Calculations on CuAlAsCl (R3m) (+2.4% biaxial strain in the (0001) plane) with GGA-PBEsol yield a cell volume per atom of 22.0 Å^3/atom.

Calculations on cotunnite (lead(II) chloride) (#62) (uniaxial [100] strain of +1.6%) with r²SCAN yield an E_strain of 0.581 meV/atom and a uniaxial stress (tension positive) of 0.436 GPa.

With GGA-PBE, we obtain for monoclinic YScSi₂O₇ (#5) a cell volume per atom of 12.4 Å^3/atom.

With GGA-PBEsol, we obtain for trigonal TaNb₃Co₈ (#156) (FM) an electronic density of states near the Fermi level (within about 0.4 eV) of 1.454 states/eV per atom, a spin polarization P close to the Fermi level of -5.04 % and a max. atomic spin moment ms of 0.420 μ_B.

Calculations on a 2D sheet of GeBi₂STe₃ (in-plane uniaxial ε = +4.5%, ⊥ shortest lattice translation, other dimensions kept constant) with HSE (remark: doubtful: the step to a band edge, which was taken from another method's bands, may not hold here) yield a calculated lowest direct bandgap of 0.463 eV.

With GGA-PBE, we obtain for HgCdC2O6 (R-3) (+4.5% biaxial strain in the (0001) plane) a hole effective mass (harmonic mean over directions) of 1.827 m0 and a mean biaxial stress (tension positive) of 5.820 GPa.

With GGA-PBEsol, we obtain for monoclinic ScBP₂ (#12) a calculated band gap of 0.00 eV.

Calculations on AlBP2 (C2/m) with rev-vdW-DF2 yield an average first-shell bond length around the P site of 2.008 angstrom.

Calculations on RbTiSSe (Pmm2) with SevenNet-0 (machine-learned potential) yield a cell volume per atom of 31.9 Å^3/atom.

With DFT-LDA, we obtain for trigonal ZrPI (#156) an E_form of -1.02 eV/atom.

Calculations on orthorhombic RuNbO₄ (#65) (at 5 gigapascals) with GGA-PBE yield a calculated band gap of 0.00 eV.

Calculations on orthorhombic HfTiGe₂ (#51) (+1.5% (001) biaxial strain) with optB88-vdW yield a cell volume per atom of 17.7 Å^3/atom.

Calculations on Ge5Si (Imm2) with GGA-PBE yield an a of 4.039 angstrom, a b of 12.12 angstrom, a c lattice constant of 5.712 angstrom, a mass density of 4.647 g/cc and a ⟨dNN⟩ of 2.453 angstrom.

With DFT-LDA, we obtain for orthorhombic MgZnO₂ (#26) (uniaxial [100] strain of -1.6%) an average electron effective mass of 0.27 m0.

Calculations on hexagonal ZnIn₂GeO₆ (#187) (cell parameters taken from ZnIn₂SnO₆) with r²SCAN yield a ⟨dNN⟩ of 1.998 angstrom and a ⟨dNN⟩ (Ge site, 5-fold coordination) of 1.933 angstrom.

Calculations on a 2D sheet of SnSeTe (cell parameters taken from MoSeTe) with DFT-LDA yield a ⟨dNN⟩ of 2.937 angstrom, a thickness d from the bottommost to the topmost atom of 4.971 angstrom and a ⟨dNN⟩ (Sn site, 6-fold coordination) of 3.043 angstrom.

With PET-MAD-S 1.6 (machine-learned potential), we obtain for Al4N3P (P3m1) (remark: doubtful: it includes the strain energy of another functional's geometry) an E_form of -0.75 eV/atom.

With PET-OMat-S (machine-learned potential), we obtain for cubic Al₃GaP₄ (#215) (+1.5% strain along the [001] axis, no transverse cell relaxation) an E_strain of 1.900 meV/atom and a uniaxial stress (tension positive) of 1.895 GPa.

With GGA-PBE, we obtain for rhombohedral Al₂S₃ (aluminium sulfide) (#167) (+3% (0001) biaxial strain) a cell volume per atom of 18.3 Å^3/atom.

With GGA-PBEsol, we obtain for Ti3SiO8 (P2/m) an average electron effective mass of 0.94 m0.

Calculations on hexagonal AgAu₄Al (#187) with PET-OMat-S (machine-learned potential) (remark: without LO-TO splitting) yield a highest optical phonon frequency at Γ of 192 1/cm.

With PET-OMat-S (machine-learned potential), we obtain for Y3Sc2Al2N7 (R3m) (-1.5% biaxial strain in the (0001) plane) a cell volume per atom of 11.7 Å^3/atom.

With r²SCAN, we obtain for orthorhombic YSc₂In₂N₅ (#63) an E_form of -1.21 eV/atom.

Calculations on tetragonal RbLaBi (#139) with MACE-MPA-0 (machine-learned potential) yield a C44 of 9.41 GPa.